DFT results

Task: estimate the r2SCAN result for CMoNZr [P3].
Answer: lattice parameter a 5.350 Å and c 5.904 Å

Task: estimate the r2SCAN result for Mg14YSn [Amm2].
Answer: lattice parameter a 10.38 Å, b-axis length 6.312 Å and c 11.35 Å

Task: estimate the HSE06 result for strontium stannate [C222_1].
Answer: lattice parameter a 5.777 Å, b-axis length 10.03 Å and c 9.755 Å

Q: What does PBEsol give for Te substituting for S in AgCNS [C2/c] (1 in 8)?
A: The lattice parameter a is 8.998 Å, the b-axis length is 8.088 Å, the c is 7.936 Å, the average nearest-neighbor distance at the doped site is 2.027 Å and the change in cell volume per atom is 3.316 %.